At the PBE level, the Ga2NP(11-20) surface (No. 156) (3.5-Å-thick slab) (remark: doubtful: it includes the strain energy of another functional's geometry) shows a surface energy of 0.40 J m-2.
According to r2SCAN, the rock-salt germanium monotelluride(100) surface (12.0-Å-thick slab) (remark: doubtful: it includes the strain energy of another functional's geometry) has a surface energy of 0.13 J m-2.
According to LDA, the (010) surface of AuSe (C2/m) (5.6 Å film) has a surface energy of 1.02 J m-2.
At the PBE level, the (010) surface of FeCoB2 (P21/m) (4.5 Å film) shows a surface energy of 3.07 J m-2.
According to MACE-MPA-0 (machine-learned potential), the magnesium metatitanate(100) surface (No. 12) (12.7-Å-thick slab) has a surface energy of 0.23 J m-2.
According to PBEsol, the PdAuSn2(11-20) surface (No. 164) (8.3-Å-thick slab) has a surface energy of 1.00 J m-2.
At the PET-MAD-S 1.6 (machine-learned potential) level, the (11-20) surface of VTaC2 (R-3m) (9.2 Å film) shows a surface energy of 3.50 J m-2.
At the r2SCAN level, the GaAl4As3Sb2(11-20) surface (No. 160) (4.2-Å-thick slab) shows a surface energy of 0.55 J m-2.
At the PBE+rVV10L level, the Mg2ZnO3(10-10) surface (No. 164) (5.2-Å-thick slab) (remark: doubtful: it includes the strain energy of another functional's geometry) shows a surface energy of 2.40 J m-2.
According to LDA, the (100) surface of GaAl4As5 (I-4) (18.0 Å film) (remark: doubtful: it includes the strain energy of another functional's geometry) has a surface energy of 1.39 J m-2.
At the MACE-MPA-0 (machine-learned potential) level, the (0001) surface of Mn3Pt (P63/mmc) (7.9 Å film) shows a surface energy of 1.64 J m-2.
At the PBEsol level, the B2 MgSc(110) surface (No. 221) (7.6-Å-thick slab) shows a surface energy of 1.17 J m-2.
According to PBE, the GaAlN2(11-20) surface (No. 166) (5.9-Å-thick slab) has a surface energy of 2.12 J m-2.
According to r2SCAN+D3(BJ)-ATM, the (11-20) surface of A-type Y2O3 (P-3m1) (9.2 Å film) has a surface energy of 1.78 J m-2. As measured, Y2O3 (cubic, Ia-3) has a mean surface energy of 1.66 J/m² (surface enthalpy).
At the r2SCAN level, the ε-FeSi-type nickel monosilicide(001) surface (11.2-Å-thick slab) shows a surface energy of 0.87 J m-2.
According to PET-OMat-S (machine-learned potential), the (100) surface of MnAs (Pnma) (8.1 Å film) has a surface energy of 1.59 J m-2.
At the MACE-MPA-0 (machine-learned potential) level, the rock-salt europium(II) oxide(110) surface (8.8-Å-thick slab) shows a surface energy of 1.00 J m-2.
According to PET-OMat-S (machine-learned potential), the MnP-type platinum silicide(100) surface (8.4-Å-thick slab) has a surface energy of 1.32 J m-2.
According to r2SCAN, the body-centered tetragonal indium(110) surface (9.7-Å-thick slab) has a surface energy of 0.36 J m-2. Experimentally, In (I4/mmm) has a mean surface energy of 0.674 J/m² (high temperature, near melting point).
According to MACE-MPA-0 (machine-learned potential), the ScZrCu2(110) surface (No. 123) (6.8-Å-thick slab) has a surface energy of 1.32 J m-2.
According to PET-OMat-S (machine-learned potential), the (110) surface of SnGeSSe (Pmc21) (11.7 Å film) has a surface energy of 0.12 J m-2.
At the PBE level, the tungsten(111) surface (No. 229) (4.6-Å-thick slab) (remark: doubtful: it includes the strain energy of another functional's geometry) shows a surface energy of 3.55 J m-2. In experiments on W (Im-3m), the mean surface energy is 2.9 J/m² (crystal-vapour).
According to LDA, the C40 molybdenum disilicide(0001) surface (13.1-Å-thick slab) has a surface energy of 2.34 J m-2.
At the MEAM (force field) level, the PtCu6(100) surface (No. 12) (4.3-Å-thick slab) shows a surface energy of 1.19 J m-2.